Calculated properties

Crystal & Symmetry & Method & Result \\
\hline
AuCeSe$_{2}$SrTe & C2/m & r2SCAN+rVV10 & first-neighbor distance r(Au–Se) 2.58 Å; first-neighbor distance r(Au–Te) 2.77 Å; first-neighbor distance r(Ce–Se) 3.00 Å; first-neighbor distance r(Sr–Se) 3.20 Å \\
AgPSe & Pnma & r2SCAN & first-neighbor distance r(P–Se) 2.24 Å; first-neighbor distance r(Ag–P) 2.40 Å \\
vanadium monosulfide & P6$_{3}$/mmc & r2SCAN & first-neighbor distance r(V–S) 2.50 Å \\
alpha-N$_{2}$SZr$_{2}$ & - & r2SCAN & first-neighbor distance r(Zr–N) 2.14 Å; first-neighbor distance r(Zr–S) 2.83 Å \\
Cu11V6O26 & P-1 & r2SCAN & first-neighbor distance r(V–O) 1.64 Å; first-neighbor distance r(Cu–O) 1.86 Å \\
Ba2As & I4/mmm & r2SCAN+rVV10 & first-neighbor distance r(Ba–As) 3.29 Å \\
Na2CrCl4 & P21/c & r2SCAN+U & first-neighbor distance r(Cr–Cl) 2.40 Å; first-neighbor distance r(Na–Cl) 2.77 Å \\
Ag2Cu2TiS4 & I-42m & r2SCAN & first-neighbor distance r(Ti–S) 2.29 Å; first-neighbor distance r(Cu–S) 2.32 Å; first-neighbor distance r(Ag–S) 2.57 Å \\
Sb$_{2}$Se & P$\bar{3}$m1 & r2SCAN+rVV10 & first-neighbor distance r(Sb–Se) 2.83 Å; shortest Sb–Sb distance 2.88 Å \\
K$_{2}$O$_{6}$Si$_{2}$Zn & C222$_{1}$ & r2SCAN & first-neighbor distance r(Si–O) 1.61 Å; first-neighbor distance r(Zn–O) 1.92 Å; first-neighbor distance r(K–O) 2.73 Å \\
Ba$_{3}$P$_{14}$ & P2$_{1}$/c & r2SCAN & shortest P–P distance 2.15 Å; first-neighbor distance r(Ba–P) 3.29 Å \\
BN$_{2}$Ti$_{4}$ & Cmcm & r2SCAN & first-neighbor distance r(Ti–N) 2.05 Å; first-neighbor distance r(Ti–B) 2.23 Å \\
Bi$_{2}$CaO$_{4}$ & C2/m & r2SCAN+rVV10 & first-neighbor distance r(Bi–O) 2.14 Å; first-neighbor distance r(Ca–O) 2.31 Å \\
AuSbTe & C2/c & r2SCAN+rVV10 & first-neighbor distance r(Au–Sb) 2.70 Å; first-neighbor distance r(Au–Te) 2.74 Å \\
B$_{2}$BaMgO$_{5}$ & P2$_{1}$/c & r2SCAN & first-neighbor distance r(B–O) 1.35 Å; first-neighbor distance r(Mg–O) 2.01 Å; first-neighbor distance r(Ba–O) 2.66 Å \\
C$_{2}$H$_{6}$N$_{4}$O$_{4}$PRb & Fdd2 & r2SCAN+rVV10 & first-neighbor distance r(N–H) 1.01 Å; first-neighbor distance r(C–O) 1.25 Å; first-neighbor distance r(P–O) 1.50 Å; first-neighbor distance r(Rb–O) 2.89 Å \\
yttrium bromide & R$\bar{3}$ & r2SCAN+rVV10 & first-neighbor distance r(Y–Br) 2.79 Å \\
NaLiSi$_{2}$O$_{5}$·2H$_{2}$O & C2/c & r2SCAN & first-neighbor distance r(H–O) 0.97 Å; first-neighbor distance r(Si–O) 1.59 Å; first-neighbor distance r(Li–O) 1.97 Å; first-neighbor distance r(Na–O) 2.32 Å \\
MgHg3Se4 & P-43m & r2SCAN+rVV10 & first-neighbor distance r(Mg–Se) 2.57 Å; first-neighbor distance r(Hg–Se) 2.66 Å \\
CsI$_{8}$K$_{3}$Rb$_{4}$ & R$\bar{3}$m & r2SCAN+rVV10 & first-neighbor distance r(Rb–I) 3.55 Å; first-neighbor distance r(K–I) 3.57 Å; first-neighbor distance r(Cs–I) 3.70 Å \\
CrO$_{4}$Sn & C2/m & r2SCAN+U & first-neighbor distance r(Cr–O) 1.89 Å; first-neighbor distance r(Sn–O) 2.03 Å \\
GeSe$_{3}$Si & C2/m & r2SCAN+rVV10 & first-neighbor distance r(Si–Se) 2.24 Å; first-neighbor distance r(Ge–Se) 2.52 Å \\
O$_{6}$RbScSe$_{2}$ & P6$_{3}$mc & r2SCAN & first-neighbor distance r(Se–O) 1.69 Å; first-neighbor distance r(Sc–O) 2.09 Å; first-neighbor distance r(Rb–O) 3.03 Å \\
24R-SiC & R3m & r2SCAN & first-neighbor distance r(Si–C) 1.88 Å \\
CsS$_{2}$Yb & R$\bar{3}$m & r2SCAN+rVV10 & first-neighbor distance r(Yb–S) 2.73 Å; first-neighbor distance r(Cs–S) 3.45 Å \\
WSe2 & P-6m2 & r2SCAN+rVV10 & first-neighbor distance r(W–Se) 2.53 Å \\
RbYO2 & R-3m & r2SCAN & first-neighbor distance r(Y–O) 2.31 Å; first-neighbor distance r(Rb–O) 2.91 Å \\
NaGe2N3 & Cmc21 & r2SCAN & first-neighbor distance r(Ge–N) 1.79 Å; first-neighbor distance r(Na–N) 2.35 Å \\
F$_{11}$NaZnZr$_{2}$ & C2/m & r2SCAN & first-neighbor distance r(Zr–F) 1.95 Å; first-neighbor distance r(Zn–F) 2.01 Å; first-neighbor distance r(Na–F) 2.20 Å \\
Ga$_{2}$MoO$_{10}$Se$_{2}$ & Pnma & r2SCAN & first-neighbor distance r(Se–O) 1.69 Å; first-neighbor distance r(Mo–O) 1.70 Å; first-neighbor distance r(Ga–O) 1.93 Å \\
Cu2UO2(PO4)2 & C2/m & r2SCAN & first-neighbor distance r(P–O) 1.51 Å; first-neighbor distance r(U–O) 1.81 Å; first-neighbor distance r(Cu–O) 1.96 Å \\
CdZnSe2 & P3m1 & r2SCAN+rVV10 & first-neighbor distance r(Zn–Se) 2.44 Å; first-neighbor distance r(Cd–Se) 2.60 Å \\